Simulation summary

sodium platinum oxide (Na4Pt3O8) (#166); r2SCAN; mean Bader basin volume (Na): 8.6 Å³; mean Bader basin volume (Pt): 13.5 Å³; mean Bader basin volume (O): 14.2 Å³